ThFe$_2$ [Fd$\bar{3}$m, cubic], Hf$_\text{Th}$, 12.5% Hf-doped / r2SCAN / average DOS within approximately ±0.4 eV of the Fermi level 1.084 states/eV per atom / spin polarization around the Fermi energy -26.61 % / net spin magnetization integrated over the cell 29.98 μB / maximum local spin moment 2.509 μB
Ge$_3$C [P$\bar{3}$m1, trigonal], Sb$_\text{Ge}$ (next to 4 Ge), 1 out of 24 / PBE+D3(BJ) / average DOS within approximately ±0.4 eV of the Fermi level 0.186 states/eV per atom
CoPtCu$_6$ [P4/mmm, tetragonal], Cu$_\text{Pt}$ (q = 0), supercell size: 32 atoms / r2SCAN (remark: doubtful) / average DOS within approximately ±0.4 eV of the Fermi level 0.375 states/eV per atom / spin polarization around the Fermi energy -26.10 %
AuAl (010) surface [P2$_1$/m, monoclinic], 3.5 Å slab / PBEsol (remark: doubtful) / average DOS within approximately ±0.4 eV of the Fermi level 0.428 states/eV per atom
trigonal Hf2SSeTe2 [P3m1] / optB88-vdW / average DOS within approximately ±0.4 eV of the Fermi level 0.183 states/eV per atom
Li2ZnGe [F-43m] / rev-vdW-DF2 / average DOS within approximately ±0.4 eV of the Fermi level 0.064 states/eV per atom
TaWSi4 [Cmmm] / r²SCAN+SOC / average DOS within approximately ±0.4 eV of the Fermi level 0.233 states/eV per atom
Nb$_6$BiSb [Pm$\bar{3}$, cubic], V$_\text{Bi}$ (q = 0), supercell size: 32 atoms / PBE / average DOS within approximately ±0.4 eV of the Fermi level 0.887 states/eV per atom